Computed values

PBEsol+DMFT run on VRh2Sn in I4/mmm finished: largest long-lived d-shell local moment in the paramagnetic state = 1.506 Bohr magnetons, max. instantaneous d moment = 2.267 Bohr magnetons, effective mass enhancement = 2.458
PET-OMAD-S (machine-learned potential) run on LaZrSi3 in P6_3/mmc finished: single-crystal elastic constant C44 = 46.86 GPa, Poisson's ratio (Voigt–Reuss–Hill average) = 0.272, polycrystalline longitudinal sound velocity = 5.750 km/s, transverse sound velocity v_t of the polycrystalline aggregate = 3.219 km/s, θ_D^el = 390.9 K
r2SCAN run on KNaAu2S2 in Amm2 finished: average volume per atom = 25.6 Å³/atom
HSEsol run on BaSrAuGa in R3m finished: DOS near E_F (about ±0.2 eV) = 0.621 states/eV per atom, average electron speed at the Fermi level = 3.226 10⁵ m/s
MS0 run on ZrCuIn in P6_3/mmc finished: average volume per atom = 18.1 Å³/atom
LDA run on h-BN in P63/mmc finished: calculated bandgap = 4.01 eV [measured: band gap 5.97 eV (h-BN, approximate)]
r2SCAN50 run on Ba4Se2STe in Pmmm finished: calculated bandgap = 4.79 eV
vdW-DF-C09 run on TiO2 in C2/m, on the lattice of ZrO2 finished: calculated bandgap = 1.91 eV [measured: unstrained TiO2 (anatase, I41/amd): band gap 3.2 eV]
PET-OMat-S (machine-learned potential) run on ordered CdS0.25Se0.75 in Pm, +1.6% biaxial strain in the (001) plane finished: average volume per atom = 29.4 Å³/atom
LAK run on TaIrNi in P6_3/mmc finished: calculated bandgap = 0.00 eV
r2SCAN run on NaAlSe2 in C2, +2.4% uniaxial strain along [010] finished: lattice parameter along the a axis = 5.994 angstrom, b lattice parameter = 14.51 angstrom, unit-cell edge length c = 6.907 angstrom, crystallographic density D_x = 2.299 g/cm3, average nearest-neighbor distance = 2.537 angstrom, minimum first-shell distance around Al = 2.392 angstrom
PET-OMAD-S (machine-learned potential) run on Hf4In in Immm finished: highest Gamma-point phonon wavenumber of the calculated cell = 153.9 cm^-1